Experimentally, Fe2B (I4/mcm) has a work function of 3.3 eV. With r²SCAN+rVV10, we obtain for a tetragonal Fe$_2$B(1 0 1) slab in I4/mcm (4.8 Å thick film) a workfunction of 4.4 eV.